indium diffusion along the Σ5 (210)[001] symmetric tilt grain boundary in fcc copper by RPBE (remark: the same calculation in r2SCAN missed its lab check; may depend on the cell's width) -> migration barrier of the pair of substitutional In and a vacancy on Cu sites (along [001]) 1.18 eV, migration barrier of the pair of substitutional In and a vacancy on Cu sites (along [1-20]) 1.18 eV